Calculated properties

| formula | space group | theory | result |
|---|---|---|---|
| tetragonal intermetallic CrRu$_3$Ga$_2$ | P4/mmm, tetragonal | r2SCAN | reflectivity for light of wavelength 450 nm 55 %; reflectivity for light of wavelength 550 nm 54 %; reflectivity for light of wavelength 633 nm 58 %; reflectivity for light of wavelength 650 nm 58 % |
| BaMg2In2 | I4/mmm | r2SCAN | closest In–In contact distance 2.88 angstrom; d$_{NN}$(Mg–In) 2.96 angstrom; d$_{NN}$(Ba–In) 3.76 angstrom |